Simulation summary

ordered AlP0.5As0.5 (#156), (0001) in-plane biaxial strain of +2.4% by PET-OMAD-S (machine-learned potential) -> wavenumber of the lowest-lying optical phonon at the Brillouin zone centre (negative if imaginary) 82.77 cm^-1, κl,avg (300 K) 39.56 W/(m·K), lattice thermal conductivity κ⊥ (normal to c) at room temperature 44.08 W/(m·K), c-axis component of the lattice thermal conductivity tensor at room temperature 30.52 W/(m·K), average κL at room temperature (isotopically pure) 39.56 W/(m·K)
La6Sn2ON (#225) by WC -> DOS within ~0.4 eV of EF 0.777 states/eV per atom, mixing energy relative to La3SnO and La3SnN in the Pm-3m structure -13.29 meV per atom